DFT results

| compound | case | theory | remark | result |
|---|---|---|---|---|
| a bilayer of SnSSe (S-Sn-Se from the bottom) on SnS2 with its upper layer shifted 5/6 of the cell's long diagonal from AbC CbA stacking | sites lettered from the bottom, anions in capitals, strained to a common lattice, AbC AcB is at 1/3 | r²SCAN+rVV10 | not checked against measurements | stacking energy with respect to AbC AcB 49.22 meV per unit cell; d_int (distance between the layers' facing atomic planes) 3.478 Å; change in electrostatic potential from the bottom vacuum to the top vacuum 299.3 mV |
| SnSSe (S/Sn/Se, bottom to top) atop monolayer PtSe₂, AbC BaC stacking | sites labeled bottom to top, uppercase for anions and lowercase for cations, strained to the same lattice parameter | LDA | not checked against measurements | stacking energy with respect to AbC AcB -13.74 meV per unit cell; d_int (distance between the layers' facing atomic planes) 2.743 Å; change in electrostatic potential from the bottom vacuum to the top vacuum 130.3 mV; interlayer shear mode (SM) frequency for rigid layers 18.4 cm⁻¹; rigid-layer breathing mode frequency 31.0 cm⁻¹ |
| an antiparallel bilayer of CdI2-type ZnCl2 in AbC CbA stacking | sites lettered from the bottom, anions in capitals | r²SCAN+rVV10 | not checked against measurements | stacking energy with respect to AbC AcB 47.87 meV per unit cell; d_int (distance between the layers' facing atomic planes) 3.650 Å |
| antiparallel MgBr₂/SnSe₂ heterobilayer (MgBr₂ on top) at the midpoint between the AbC AcB and AbC BaC stackings | sites labeled bottom to top, uppercase for anions and lowercase for cations, strained to the same lattice parameter | LDA | not checked against measurements | stacking energy with respect to AbC AcB 13.48 meV per unit cell; d_int (distance between the layers' facing atomic planes) 3.215 Å; change in electrostatic potential from the bottom vacuum to the top vacuum 146.4 mV |